First-principles data

Within DFT-r2SCAN, a (0 1 0)-oriented surface of Li$_{2}$CdSiO$_{4}$ (space group Pmn2$_{1}$, no. 31) (Li$_{2}$O$_{2}$ termination above O) is found to have an outer atoms move out from slab middle (O) of -0.07 Å and an outer atoms move out from slab middle (Li) of -0.16 Å.

Scandium substituting for magnesium in CuMg$_{2}$AlSe$_{4}$ (space group I-42m, no. 121) was studied in r2SCAN with HSE06 band edges (remark: further charges may be stable), where its unpaired electrons (charge +1) equals 0.00 and its unpaired electrons (charge 0) equals 1.

Within r2SCAN+rVV10, a (0 0 1)-oriented surface of La$_{2}$Te (space group I4/mmm, no. 139) (La termination above Te) is found to have a tensile surface stress averaged over directions of -1.0 N/m.

A (0 0 1)-oriented surface of monoclinic MnSO$_{3}$·3H$_{2}$O (half a layer of H termination above half a layer of H and O) was studied in r2SCAN+U+rVV10, where its moment within spheres of topmost atoms (Mn) equals 4.18 μB.

Within r2SCAN+rVV10, KTcBr$_{5}$ (space group P-1, no. 2) is found to have a nearest neighbours (Tc–Br) of 2.48 Å and a nearest neighbours (K–Br) of 3.39 Å.

Within DFT-r2SCAN, a (0 1 1)-oriented surface of Ag$_{2}$GeO$_{3}$ (space group P2$_{1}$2$_{1}$2$_{1}$, no. 19) (half a layer of Ag termination above Ag) is found to have a tensile surface stress averaged over directions of -0.9 N/m.

Within r2SCAN+rVV10 with HSE06 band edges, Fe on Cd's site in HgCd2S3 (space group Cmc21) (in the growth that favours it most) (remark: further charges may be stable) is found to have a formation energy with Fermi level at valence band top (charge +1) of -0.68 eV, a formation energy with Fermi level at valence band top (charge 0) of 0.38 eV and a formation energy with Fermi level at valence band top (charge -1) of 2.65 eV.

Within DFT-r2SCAN, a (0 0 1)-oriented surface of CeYbS$_{3}$ (space group Cmcm, no. 63) (CeS termination above S and, on the other side, S termination above Yb) is found to have a mean surface energy of 0.79 J/m² and a mean tensile surface stress averaged over directions of -0.8 N/m.

Within DFT-r2SCAN, a random alloy of Cu2Hg0.25Mn0.75SiSe4 (space group Pmn21) is found to have an energy of formation of -0.47 eV/atom.

Within DFT-r2SCAN, a (0 0 1)-oriented surface of La$_{3}$NiPd (space group C2/m, no. 12) (Ni termination above La) is found to have a work function of 2.64 eV.

Within r2SCAN+U, the (010) surface of ZnV3O8 (space group Iba2) (ending in half a plane of O over half a plane of O and O) is found to have an outer atoms move out from slab middle (O) of 0.04 Å.

Silicon substituting for indium in bixbyite In$_{2}$O$_{3}$ (space group Ia-3, no. 206) (site at 0 0 0, multiplicity 8, Wyckoff letter a) was studied in DD-RSH-CAM (remark: further charges may be stable), where its transition level above valence band (+1/0) equals 3.67 eV and its transition level below conduction band (+1/0) equals 0.03 eV.